Simulation summary

α-cristobalite SiO2(101) with 4.9 single silanols per nm², C atom (in C7H17HfN2O2; bonded to 3 H and C; one of 2 alike) of the adsorbed product of the step O-Hf(NEtMe)3* + HCOOH → O-Hf(NEtMe)2(O2CH)* + HNEtMe (earlier: Hf(NEtMe)4 binds at O-H and loses NEtMe as HNEtMe), coverage 0.61 per nm² by PBEsol ΔSCF on r²SCAN+rVV10 geometries (remark: not checked against measurements; the product may have lower forms) → core-level C 1s binding-energy shift (relative to C bonded to 3 H and C in gaseous Hf(NEtMe)4) -0.28 eV